Simulation summary

HfPd2Zn (I4/mmm) was studied in r²SCAN, where its D(EF) equals 0.27 per eV per atom. HfMnZn4 (F-43m) was studied in r²SCAN, where its D(EF) equals 0.41 per eV per atom. Within r²SCAN, RuAu2Zn5 (I4/mmm) is found to have a D(EF) of 0.31 per eV per atom. Within r²SCAN, AlZnPtRu (F-43m) is found to have a D(EF) of 0.27 per eV per atom. Within r²SCAN, ordered TiGe0.5Si1.5 (C2221) is found to have a D(EF) of 0.36 per eV per atom. Within r²SCAN+rVV10, GaCu3Te4 (Pmn21) is found to have a D(EF) of 0.55 per eV per atom. Within r²SCAN, PtRh2La (R-3m) is found to have a D(EF) of 0.48 per eV per atom. Within r²SCAN, Ru3MoTi4 (P4/mmm) is found to have a D(EF) of 0.57 per eV per atom. PdNi5S8 (F-43m) was studied in r²SCAN, where its D(EF) equals 0.41 per eV per atom. Within r²SCAN, PtCaSi3 (I4mm) is found to have a D(EF) of 0.27 per eV per atom. Within r²SCAN, RhNiCo (P21/m) is found to have a D(EF) of 0.94 per eV per atom. Within r²SCAN, Nb4CP2 (P-62m) is found to have a D(EF) of 0.51 per eV per atom. Within r²SCAN+rVV10, LaPtTe (C2/m) is found to have a D(EF) of 0.037 per eV per atom. W3NbS8 (Pmm2) was studied in r²SCAN+rVV10, where its D(EF) equals 0.21 per eV per atom. ZnAg5Li6 (C2/m) was studied in r²SCAN, where its D(EF) equals 0.29 per eV per atom. Within r²SCAN+rVV10, La3SeS3 (R-3) is found to have a D(EF) of 0.43 per eV per atom. Y3RhIr2In3 (P-62m) was studied in r²SCAN, where its D(EF) equals 0.61 per eV per atom. Co2FeW (P4/mmm) was studied in r²SCAN, where its D(EF) equals 0.31 per eV per atom. SrGeP (P4/nmm) was studied in r²SCAN+rVV10, where its D(EF) equals 0.30 per eV per atom. La2NiGa10 (I4/mmm) was studied in r²SCAN, where its D(EF) equals 0.23 per eV per atom. Mo3V4Nb (Pmmm) was studied in r²SCAN, where its D(EF) equals 1.02 per eV per atom. Within r²SCAN, Ga3Zn4AgSr2 (P-4m2) is found to have a D(EF) of 0.44 per eV per atom. Within r²SCAN, SnPd7Sb2 (I4/mmm) is found to have a D(EF) of 0.27 per eV per atom. Within r²SCAN+rVV10, Ti2TeSe3 (Pm) is found to have a D(EF) of 0.24 per eV per atom.